Q: What does DFT-PBEsol give for Pb4Cd2Te5Se [C2/m]?
A: The formation energy is -0.3 eV atom⁻¹.

Task: estimate the DFT-HSE06 result for Pb substituting for Hf in 1T-HfSe2 [P-3m1] (1 in 9) (remark: doubtful: it includes the strain energy of another functional's geometry).
Answer: substitution energy 5.2 eV

Q: What does PBEsol+DMFT give for monoclinic Nb₈BC₃ [C2/m]?
A: The largest persistent d-electron local moment in the paramagnet is 0.081 μ_B, the maximum short-time (τ = 0) d-shell moment is 1.694 μ_B and the mass enhancement factor is 1.079.

Task: estimate the DFT-r2SCAN result for tetragonal CuCs₂BrCl₆ [I4/mmm].
Answer: a-axis lattice constant 7.588 Å, lattice constant c 10.65 Å, calculated density 3.370 g/cm^3, mean NN distance 2.572 Å and average bond length from Cs to its 12 closest atoms 3.809 Å

Task: estimate the r2SCAN+rVV10 result for the (010) surface plane of orthorhombic Sn₂La₅Ge [Pbam] (19.0 Å thick) (remark: doubtful: it includes the strain energy of another functional's geometry).
Answer: surface formation energy 1.1 J/m2

Q: What does DFT-HSE06 give for the (001) surface plane of monoclinic BiCuSrS₃ [P2₁/m] (8.4 Å thick) (remark: doubtful: it includes the strain energy of another functional's geometry)?
A: The surface formation energy is 0.3 J/m2.

Q: What does DFT-r2SCAN give for monoclinic Ni₅CuAg₂Ru₄ [Cm]?
A: The net magnetization is 0.8 μB per atom.

Q: What does DFT-PBEsol give for Ti12CuNi3 [I4/mmm]?
A: The DOS near EF (about ±0.4 eV) is 1.135 states/eV per atom, the G_VRH is 52.08 GPa, the E_VRH is 138.7 GPa, the highest Gamma-point phonon wavenumber of the calculated cell is 292.5 cm^-1, the mixing energy relative to Ti₃Cu and Ti₃Ni in the P4/mmm structure is 7.552 meV atom⁻¹ and the ν_VRH is 0.332.

Q: What does DFT-r2SCAN give for the (110) surface plane of tetragonal Al₃NiCo₂ [P4/mmm] (8.0 Å thick)?
A: The surface formation energy is 2.1 J/m2.

Q: What does DFT-r2SCAN give for the (112̄0) surface plane of rhombohedral NiCoLa₂O₆ [R3̄] (5.4 Å thick)?
A: The DOS near EF (about ±0.2 eV) is 0.320 states/eV per atom, the spin polarization ratio near the Fermi energy is -55.12 % and the maximum local spin moment is 2.198 μ_B.

Task: estimate the r2SCAN+D3(BJ) result for a sheet of HfZrSSe3 [Cm] (3 layers) (remark: doubtful).
Answer: ionization energy 6.1 eV

Task: estimate the r2SCAN+D3(BJ) result for a nanosheet of monoclinic NbZr₂HfS₈ [C2/m] (layer number N = 1).
Answer: mean NN distance 2.518 Å, out-of-plane distance between the outermost atoms 2.966 Å, a-axis lattice constant 3.579 Å and unit-cell parameter b 12.45 Å

Q: What does DFT-r2SCAN give for zinc on the indium site (Zn_In) in hexagonal InV₄C₂Sb [P6̄m2] (1-in-4 replacement)?
A: The substitution energy is 0.2 eV.

Q: What does HISS give for orthorhombic Hg₄CdSeTe₄ [Imm2]?
A: The calculated electronic band gap is 0.4 eV.

Task: estimate the DFT (LDA) result for BaNi3Zn2 [P6/mmm].
Answer: DOS near EF (about ±0.4 eV) 0.524 states/eV per atom

Q: What does PET-OMat-S (machine-learned potential) give for orthorhombic Ru₅Cu₃Ni [Imm2]?
A: The formation energy is 0.2 eV atom⁻¹.

Task: estimate the MACE-MPA-0 (machine-learned potential) result for monoclinic Co₅Cr [C2/m].
Answer: cell volume per atom 11 Å3/atom

Task: estimate the DFT-HSE06 result for the (100) surface plane of orthorhombic IrSbS [Pca2₁] (6.0 Å thick).
Answer: calculated minimum direct band gap 1.120 eV

Q: What does DFT-HSE06 give for orthorhombic Al₂GaB₂N₅ [Imm2]?
A: The calculated electronic band gap is 4.0 eV.

Task: estimate the DFT-r2SCAN result for rhombohedral AlScGa₂O₆ [R3].
Answer: hole effective mass (harmonic mean over directions) 2.056 mₑ, G_VRH 103.4 GPa, E_VRH 268.5 GPa, mixing energy relative to GaAlO₃ and GaScO₃ in the R3c structure 16.65 meV atom⁻¹, ν_VRH 0.298 and polycrystalline P-wave velocity 8.356 km s⁻¹

Task: estimate the DFT-PBEsol result for the (010) surface plane of monoclinic NbZr₅C₆ [C2/m] (4.9 Å thick).
Answer: surface formation energy 3.5 J/m2

Q: What does HSE06+D3(BJ) give for phosphorus on the sulfur site (P_S) (site 1 of 7) in trigonal Mo₃TaS₇Te [P3m1] (1-in-28 replacement)?
A: The DOS near EF (about ±0.4 eV) is 0.188 states/eV per atom.

Q: What does DFT-r2SCAN give for phosphorus on the oxygen site (P_O) in alpha-BeO (1-in-36 replacement)?
A: The a-axis lattice constant is 2.716 Å, the lattice constant c is 4.425 Å, the average distance from the dopant site to its 4 nearest neighbors is 1.971 Å and the relative change in volume per atom is 3.164 %.

Task: estimate the SevenNet-0 (machine-learned potential) result for a neutral arsenic vacancy defect (v_As) in cubic Pa₃As₄ [I4̄3d] (supercell size: 28 atoms, chemical potential limit: As-rich).
Answer: defect formation energy 2.4 eV

Task: estimate the DFT-PBEsol result for ruthenium on the iridium site (Ru_Ir) in cubic Ir₃Cr [Pm3̄m] (1-in-24 replacement).
Answer: DOS near EF (about ±0.4 eV) 0.774 states/eV per atom, spin polarization ratio near the Fermi energy 34.21 %, total magnetization of the cell 8.979 μ_B and maximum local spin moment 1.610 μ_B

Task: estimate the revTPSS result for tin on the antimony site (Sn_Sb) (next to 1 Ga and 3 In) in trigonal Ga₂InAsSb₂ [P3m1] (1-in-8 replacement) (remark: doubtful: it includes the strain energy of another functional's geometry).
Answer: substitution energy 0.4 eV

Task: estimate the r2SCAN+SOC result for the (100) surface plane of tetragonal Ir₈Mo [I4/mmm] (16.3 Å thick).
Answer: work function φ 4.8 eV

Task: estimate the DFT-PBEsol result for monoclinic Ga₄As₃Sb [Pm].
Answer: cell volume per atom 24 Å3/atom

Q: What does MS1 give for a neutral magnesium-on-hafnium antisite (Mg_Hf) in monoclinic TaHf₂Mg₃N₆ [C2/m] (36-atom supercell, elemental reference states) (remark: doubtful: it includes the strain energy of another functional's geometry)?
A: The defect formation energy is 1.1 eV.

Task: estimate the DFT-HSE06 result for arsenic on the oxygen site (As_O) in 3R-InCuO₂ (1-in-14 replacement).
Answer: calculated largest gap near EF 0.893 eV, calculated ε(lowest unoccupied) − ε(highest occupied) 0.442 eV, total magnetization of the cell 1 μ_B and maximum local spin moment 0.249 μ_B

Q: What does DFT-HSE06 give for Si substituting for Cu in stannite Cu2ZnGeS4 [I-42m] (1 in 10) (remark: doubtful)?
A: The calculated largest gap near EF is 0.795 eV.
Measurements on undoped Cu2ZnGeS4 (stannite, I-42m) find a band gap of 2.25 eV (300 K, direct).

Task: estimate the DFT-PBEsol result for a neutral iron vacancy defect (v_Fe) (site 1 of 2) in hexagonal GaFe₆Ge [P6̄m2] (24-atom supercell).
Answer: DOS near EF (about ±0.4 eV) 0.831 states/eV per atom, spin polarization ratio near the Fermi energy -17.65 %, total magnetization of the cell 35.39 μ_B and maximum local spin moment 2.201 μ_B